DFT results

Crystal & Space group & Case & Functional & Remark & Surface energy [J m-2] \\
\hline
InZn$_{2}$Au$_{2}$ & P4/mbm & (100)-oriented surface, 3.9 Å thin film & DFT (PBEsol) & - & 1.0 \\
Co$_{2}$VSi$_{3}$ & R3m & (11$\bar{2}$0)-oriented surface, 7.5 Å thin film & DFT (PBEsol) & - & 2.3 \\
SnPb$_{5}$Te$_{6}$ & C2/m & (010)-oriented surface, 13.6 Å thin film & PET-OMat-S (machine-learned potential) & - & 0.2 \\
Rh$_{2}$Si & Pnma & (010)-oriented surface, 7.8 Å thin film & HSE06 hybrid DFT & doubtful: it includes the strain energy of another functional's geometry & 2.2 \\
Cu5Ge & C2/m & (100) surface, 3.8 Å film & r²SCAN+SOC & doubtful: it includes the strain energy of another functional's geometry & 1.7 \\
GaAu$_{2}$BaSi & P4/nmm & (100)-oriented surface, 9.1 Å thin film & MS-PBEl & doubtful: it includes the strain energy of another functional's geometry & 0.7 \\
RuTa$_{2}$Si$_{2}$ & C2/m & (100)-oriented surface, 8.6 Å thin film & HSE06 hybrid DFT & doubtful: it includes the strain energy of another functional's geometry & 2.6 \\
Ca$_{4}$Se$_{3}$ & R$\bar{3}$m & (11$\bar{2}$0)-oriented surface, 10.3 Å thin film & PET-OMAD-S (machine-learned potential) & - & 0.7 \\
In$_{3}$Zr$_{3}$Sc & P6$_{3}$/m & (0001)-oriented surface, 4.9 Å thin film & HSE06 hybrid DFT & doubtful: it includes the strain energy of another functional's geometry & 1.2 \\
BeCsCl$_{3}$ & C2/m & (110)-oriented surface, 7.0 Å thin film & HSE06 hybrid DFT & - & 0.1 \\
ZrFe$_{2}$SrO$_{6}$ & Pmn2$_{1}$ & (110)-oriented surface, 8.8 Å thin film & rigid-ion Morse (force field) & not the ground state & 2.9 \\
GaAg$_{2}$Ca & R$\bar{3}$m & (10$\bar{1}$0)-oriented surface, 3.9 Å thin film & DFT (PBEsol) & - & 0.9 \\
GaCuNiRh & F$\bar{4}$3m & (110)-oriented surface, 6.1 Å thin film & optB88-vdW & doubtful: it includes the strain energy of another functional's geometry & 1.9 \\
MgHg2SSe2 & Cmc21 & (100) surface, 12.7 Å film & r²SCAN+SOC & doubtful: it includes the strain energy of another functional's geometry & 0.2 \\
WTaN$_{2}$ & Cmc2$_{1}$ & (110)-oriented surface, 4.1 Å thin film & HSE06 hybrid DFT & doubtful: it includes the strain energy of another functional's geometry & 2.7 \\
Ag$_{2}$Au$_{3}$ & I4/mmm & (110)-oriented surface, 4.0 Å thin film & EAM (force field) & - & 1.0 \\